First-principles data

rigid-ion Morse (force field) run on TiZrZn2O6 (R-3), R-3 order with 100% unlike pairs finished: highest Γ-point phonon frequency of the simulation cell = 819.9 cm⁻¹, energy difference ΔE with respect to the R3 ordered configuration = 7.115 meV per atom
PET-MAD-S 1.6 (machine-learned potential) run on Ba2Bi2O2Se3 (C2/m), +1.5% uniaxial strain along [010], other dimensions held finished: ΔE vs. the undeformed cell = 1.521 meV per atom, σ (uniaxial, tension positive) = 1.188 GPa